CdPbF6(0001) surface [R-3]
functional: r2SCAN
surface formation energy: 0.46 J/m^2

InCd3Ag3(011) surface [Ama2]
functional: PBEsol
surface formation energy: 0.79 J/m^2

HfPo2Te3(010) surface [Cmcm]
functional: r²SCAN+rVV10
surface formation energy: 0.13 J/m^2

Na5Mn2AlF12 [P-1], (1-10) surface
functional: r2SCAN
surface formation energy: 0.49 J/m^2

GaZnLi(0001) surface [P63/mmc], differently terminated
functional: r2SCAN
surface formation energy: 0.64 J/m^2

Zn4Si10O23F2(201) surface [C2]
functional: r2SCAN
surface formation energy: 0.95 J/m^2

LiNbO3-type TiNiO3(10-14) surface
functional: r2SCAN
surface formation energy: 1.52 J/m^2

Sn3Ir2La4Ge2(10-1) surface [C2/m]
functional: r2SCAN
surface formation energy: 0.82 J/m^2

Al11O15N(101) surface [P1]
functional: r2SCAN
surface formation energy: 1.99 J/m^2

Bi6PbO12(1-22) surface [P-1]
functional: r2SCAN
remark: perhaps lowered by a distortion
surface formation energy: 0.39 J/m^2

β-NaFeO2-type SnMgN2(210) surface
functional: r2SCAN
surface formation energy: 1.87 J/m^2

KCs3Ge(211) surface [I-43m]
functional: r2SCAN
surface formation energy: 0.11 J/m^2

Zn2GeSiN4(112) surface [I-4]
functional: r2SCAN
remark: may be polar
surface formation energy: 2.67 J/m^2

PtRh3Y3LaSbTe3(001) surface [Amm2]
functional: r²SCAN+rVV10
remark: may be polar
surface formation energy: 1.14 J/m^2

AlRhSi6(12-32) surface [R-3]
functional: r2SCAN
surface formation energy: 1.27 J/m^2

Pt4Cu2SiB2S10(121) surface [P2221]
functional: r2SCAN
remark: may be polar
surface formation energy: 0.78 J/m^2

TaHfBa2O6(100) surface [Fm-3m], differently terminated
functional: r2SCAN
surface formation energy: 1.31 J/m^2

BeAg2SiTe4(110) surface [I-4]
functional: r2SCAN
surface formation energy: 0.42 J/m^2

Zn6AgCu6(110) surface [I4/mmm]
functional: r2SCAN
surface formation energy: 1.31 J/m^2

ZnHgGeS4(001) surface [I-4], differently terminated
functional: r2SCAN
remark: may be polar
surface formation energy: 1.03 J/m^2

Al11Mg4Ge4BN20(001) surface [P1]
functional: r2SCAN
surface formation energy: 1.91 J/m^2

Be24Mg6Se25S5(010) surface [Pm]
functional: r²SCAN+rVV10
surface formation energy: 0.66 J/m^2

NaZnMoO5H(110) surface [Pnma]
functional: r²SCAN+rVV10
surface formation energy: 0.64 J/m^2

MoTa2O6(101) surface [P42/mnm]
functional: r2SCAN
surface formation energy: 1.55 J/m^2

AlCdSiAs3(10-11) surface [P31]
functional: r2SCAN
remark: may be polar
surface formation energy: 0.82 J/m^2

Al2Ca5Sb6(120) surface [Pbam]
functional: r2SCAN
remark: perhaps lowered by a distortion
surface formation energy: 0.68 J/m^2

HgAs2O6(11-20) surface [P-31m]
functional: r2SCAN
surface formation energy: 0.67 J/m^2

Cu3NiO6 [Cmmm], (131) surface
functional: r2SCAN
surface formation energy: 1.13 J/m^2

Ta2ZnCuCaN5(010) surface [Cc]
functional: r2SCAN
surface formation energy: 1.24 J/m^2

CuNaCs3SiAs3(10-11) surface [P-6]
functional: r²SCAN+rVV10
remark: may be polar
surface formation energy: 0.40 J/m^2

Zr6Re2Os [Cmcm], (010) surface
functional: r2SCAN
surface formation energy: 2.08 J/m^2

Sb2TeSe2(11-20) surface [R3m]
functional: r²SCAN+rVV10
surface formation energy: 0.48 J/m^2